First-principles data

Formula	Symmetry	System	Theory	Remark	Local magnetic moment on the W atom in charge state +3, within its PAW sphere [Bohr magnetons]	Local magnetic moment on the W atom in charge state +2, within its PAW sphere [Bohr magnetons]
MgZnSe2	P-4m2	W on Mg's site, an ordered alloy	r2SCAN+rVV10	the spin is unsure; this charge state isn't settled	0.84	1.60